Simulation summary

Formula	Symmetry	System	Theory	Remark	Result
ordered Sn<sub>0.2</sub>Si<sub>0.8</sub>	I-4m2	-	HSE06	-	calculated max. energy gap near E<sub>F</sub> 0.571 eV; calculated E<sub>LUMO</sub> − E<sub>HOMO</sub> 0.571 eV
Zn<sub>3</sub>Se<sub>2</sub>Te	P3m1	bismuth-on-selenium substitution (site 1 of 4), site fraction 1/16	DD-PBE0	doubtful: a missing or small moment may come from starting with too little spin, or none	calculated max. energy gap near E<sub>F</sub> 0.919 eV; net magnetic moment of the simulation cell (spin only) 0.000 μB; maximum atom-resolved spin moment 0.000 μB